Simulation summary

an O vacancy in amorphous In-Ga-Zn oxide (In:Ga:Zn = 3:1:2), 168-atom sample no. 3, Fermi level at the conduction band minimum, against ½O2; HSE06 (relaxed in HSE06) (remark: a learned potential made the glass; not checked against measurements); formation energy of the energetically most favourable site, charge +2 1.87 eV; formation energy of the energetically most favourable site, charge 0 2.43 eV
V_O in a-InGaZnO<sub>4</sub> (cooling rate 3 K/ps), 168-atom supercell, sample 3, E<sub>F</sub> at the CBM, referenced to ½O<sub>2</sub>; DD-PBE0 (remark: a learned potential made the glass; not checked against measurements); formation energy of the energetically most favourable site, charge +2 2.92 eV; formation energy of the energetically most favourable site, charge 0 2.46 eV
V_O defect in amorphous Ga-Zn oxide, Ga/Zn = 1/5, 150-atom supercell, sample 7, E<sub>F</sub> at the CBM, referenced to ½O<sub>2</sub>; HISS (remark: a learned potential made the glass; not checked against measurements); formation energy of the energetically most favourable site, charge 0 3.03 eV
V_O defect in amorphous Ga-Zn oxide, Ga/Zn = 2/1, 168-atom supercell, sample 8, E<sub>F</sub> at the CBM, referenced to ½O<sub>2</sub>; HSE06 (remark: a learned potential made the glass; not checked against measurements; corrected for the glass's own relaxation); formation energy of the energetically most favourable site, charge +2 3.58 eV
O vacancy in a-Ga<sub>2</sub>O<sub>3</sub>, 180-atom supercell, sample 1, E<sub>F</sub> at the CBM, referenced to ½O<sub>2</sub>; r2SCAN (remark: a learned potential made the glass; not checked against measurements); formation energy of the energetically most favourable site, charge +2 3.42 eV; formation energy of the energetically most favourable site, charge 0 3.23 eV
V_O defect in amorphous Ga-Zn oxide, Ga/Zn = 1/1, 162-atom supercell, sample 1, E<sub>F</sub> at the CBM, referenced to ½O<sub>2</sub>; DD-PBE0 (remark: a learned potential made the glass; not checked against measurements); formation energy of the energetically most favourable site, charge +2 4.00 eV; formation energy of the energetically most favourable site, charge 0 3.01 eV
H interstitial in amorphous In<sub>2</sub>O<sub>3</sub>, 180-atom supercell, sample 4, E<sub>F</sub> at the CBM, referenced to ½H<sub>2</sub>; HSE06 (remark: a learned potential made the glass; not checked against measurements; the trap may ionise in a larger cell; includes a lasting rearrangement of the glass); lowest formation energy over all sites for a hydroxyl next to two trapped electrons at charge -1 0.01 eV
an O vacancy in amorphous In-Ga-Zn oxide (In:Ga:Zn = 10:1:1), 177-atom sample no. 4, Fermi level at the conduction band minimum, against ½O2; HSE06 (remark: a learned potential made the glass; not checked against measurements; the neutral vacancy may ionise in a larger cell); formation energy of the energetically most favourable site, charge 0 2.35 eV
interstitial H in amorphous In-Ga-Zn oxide (In:Ga:Zn = 5:1:6), 162-atom sample no. 7, Fermi level at the conduction band minimum, against ½H2; r2SCAN (remark: a learned potential made the glass; not checked against measurements; the trap may ionise in a larger cell; includes a lasting rearrangement of the glass); lowest formation energy over all sites for a hydroxyl next to two trapped electrons at charge -1 -0.01 eV
H interstitial in amorphous In-Zn-O (In:Zn = 1:2), 156-atom supercell, sample 7, E<sub>F</sub> at the CBM, referenced to ½H<sub>2</sub>; HSE06 (remark: a learned potential made the glass; not checked against measurements; corrected for the glass's own relaxation); formation energy of the energetically most favourable site, charge +1 -1.25 eV
V_O defect in amorphous In-Zn oxide, In/Zn = 1/5, 150-atom supercell, sample 4, E<sub>F</sub> at the CBM, referenced to ½O<sub>2</sub>; HSE06 (relaxed in HSE06) (remark: a learned potential made the glass; not checked against measurements; corrected for the glass's own relaxation); formation energy of the energetically most favourable site, charge +2 1.77 eV; formation energy of the energetically most favourable site, charge 0 2.75 eV
interstitial H in amorphous In-Ga-Zn-O with an In:Ga:Zn atomic ratio of 2:1:1, 171-atom supercell, sample 4, E<sub>F</sub> at the CBM, referenced to ½H<sub>2</sub>; HSE06 (relaxed in HSE06) (remark: a learned potential made the glass; not checked against measurements); formation energy of the energetically most favourable site, charge +1 -1.15 eV; minimum E<sub>form</sub> over sites (q = -1, non-hydride structures omitted at q = -1) 0.59 eV
H interstitial in amorphous In-Zn-O (In:Zn = 1:3), 153-atom supercell, sample 6, E<sub>F</sub> at the CBM, referenced to ½H<sub>2</sub>; r2SCAN (remark: a learned potential made the glass; not checked against measurements; the trap may ionise in a larger cell; includes a lasting rearrangement of the glass); lowest formation energy over all sites for a hydroxyl next to two trapped electrons at charge -1 1.03 eV
V_O in a-In-Ga-Zn-O (In:Ga:Zn = 1:3:6), sample-averaged, E<sub>F</sub> = CBM, ½O<sub>2</sub> reference; DD-PBE0 (remark: a learned potential made the glass; not checked against measurements); formation energy of the energetically most favourable site, charge +2 3.56 eV; formation energy of the energetically most favourable site, charge 0 2.59 eV
V_O in a-In-Ga-Zn-O (In:Ga:Zn = 4:1:1), 174-atom supercell, sample 1, E<sub>F</sub> at the CBM, referenced to ½O<sub>2</sub>; HISS (remark: a learned potential made the glass; not checked against measurements; corrected for the glass's own relaxation); formation energy of the energetically most favourable site, charge +2 1.82 eV
interstitial H in amorphous In-Ga-Zn oxide (In:Ga:Zn = 3:2:1), 174-atom sample no. 3, Fermi level at the conduction band minimum, against ½H2; r2SCAN (remark: a learned potential made the glass; not checked against measurements); formation energy of the energetically most favourable site, charge +1 -1.33 eV; minimum E<sub>form</sub> over sites (q = -1, non-hydride structures omitted at q = -1) 1.21 eV
interstitial H in amorphous In-Ga-Zn-O with an In:Ga:Zn atomic ratio of 1:1:2, 162-atom supercell, sample 4, E<sub>F</sub> at the CBM, referenced to ½H<sub>2</sub>; r2SCAN (remark: a learned potential made the glass; not checked against measurements); formation energy of the energetically most favourable site, charge +1 -1.43 eV; minimum E<sub>form</sub> over sites (q = -1, non-hydride structures omitted at q = -1) 0.71 eV
interstitial H in amorphous In-Ga-Zn oxide (In:Ga:Zn = 2:2:1), 168-atom sample no. 5, Fermi level at the conduction band minimum, against ½H2; r2SCAN (remark: a learned potential made the glass; not checked against measurements; the trap may ionise in a larger cell; includes a lasting rearrangement of the glass); lowest formation energy over all sites for a hydroxyl next to two trapped electrons at charge -1 0.31 eV
H interstitial in amorphous In-Ga-O (In:Ga = 2:1), 180-atom supercell, sample 7, E<sub>F</sub> at the CBM, referenced to ½H<sub>2</sub>; HSE06 (remark: a learned potential made the glass; not checked against measurements); formation energy of the energetically most favourable site, charge +1 -1.50 eV; minimum E<sub>form</sub> over sites (q = -1, non-hydride structures omitted at q = -1) 0.82 eV; lowest formation energy over all sites for a hydroxyl next to two trapped electrons at charge -1 0.75 eV
interstitial H in amorphous In-Ga-Zn-O with an In:Ga:Zn atomic ratio of 1:2:1, 171-atom supercell, sample 3, E<sub>F</sub> at the CBM, referenced to ½H<sub>2</sub>; HISS (remark: a learned potential made the glass; not checked against measurements); formation energy of the energetically most favourable site, charge +1 -0.40 eV; minimum E<sub>form</sub> over sites (q = -1, non-hydride structures omitted at q = -1) 0.29 eV
V_O defect in amorphous In-Zn oxide, In/Zn = 5/1, 174-atom supercell, sample 7, E<sub>F</sub> at the CBM, referenced to ½O<sub>2</sub>; HSE06 (remark: a learned potential made the glass; not checked against measurements); formation energy of the energetically most favourable site, charge 0 2.55 eV
an O vacancy in amorphous Ga-Zn oxide (Ga:Zn = 1:2), 156-atom sample no. 6, Fermi level at the conduction band minimum, against ½O2; HISS (remark: a learned potential made the glass; not checked against measurements; corrected for the glass's own relaxation); formation energy of the energetically most favourable site, charge 0 3.13 eV
an O vacancy in amorphous In-Ga-Zn oxide (In:Ga:Zn = 1:1:4), 156-atom sample no. 2, Fermi level at the conduction band minimum, against ½O2; DD-PBE0 (remark: a learned potential made the glass; not checked against measurements; corrected for the glass's own relaxation); formation energy of the energetically most favourable site, charge +2 2.72 eV
V_O in a-In-Ga-Zn-O (In:Ga:Zn = 5:1:3), sample-averaged, E<sub>F</sub> = CBM, ½O<sub>2</sub> reference; HISS (remark: a learned potential made the glass; not checked against measurements); formation energy of the energetically most favourable site, charge +2 2.36 eV; formation energy of the energetically most favourable site, charge 0 2.69 eV
V_O defect in amorphous In-Ga oxide, In/Ga = 1/2, sample-averaged, E<sub>F</sub> = CBM, ½O<sub>2</sub> reference; HSE06 (relaxed in HSE06) (remark: a learned potential made the glass; not checked against measurements); formation energy of the energetically most favourable site, charge +2 2.36 eV; formation energy of the energetically most favourable site, charge 0 2.58 eV